Calculated properties

Calculations on hexagonal AlGaIn2O6 (space group P-6m2, No. 187) ((11-20) biaxial strain, ε = +2%) with PBEsol yield a conduction-band effective mass of 0.22 m_0.
Calculations on an atomically thin sheet of Br4FeMn with RPBE yield a magnetic moment of 1.50 Bohr magnetons per atom.
With PBEsol, we obtain for tetragonal H4Pt (space group I41md, No. 109) ((001) biaxial strain, ε = -1%) a lowest zone-center optical phonon frequency (negative if imaginary) of 121.9 cm-1.
With HSE06@PBE, we obtain for tetragonal MoO6W (space group P4mm, No. 99) (P = 6 GPa) a calculated band-gap energy of 1.83 eV.